DFT results

Formula; Space group; Functional; Bulk modulus [GPa]
WMoSe2Te2; P-6m2; rev-vdW-DF2; 46